DFT results

[r2SCAN ΔSCF] underdense amorphous InGaZnO4 of density 5.53 g/cm³, nearest metal to an H on metal at an O vacancy holding one H (charge +1) (remark: not checked against measurements; a learned potential made the glass; some sites include a lasting rearrangement of the glass): 1σ spread of the Ga 2p core-level binding-energy shift over 14 sites where that atom is Ga = 0.37 eV, 1σ spread of the Zn 2p core-level binding-energy shift over 4 sites where that atom is Zn = 0.18 eV